formula  system  functional  remark  product-state bond length of the newly formed Ge–Si bond [Å]  product-state bond length of the newly formed Ge–Cl bond [Å]
Cl/Si(110)  reaction GeCl2(g) + Cl* → GeCl3* (insertion in a surface bond) at a surface Si atom, 1.25 nm² simulation cell  r²SCAN+rVV10  includes the strain of a crowded layer  2.66  2.15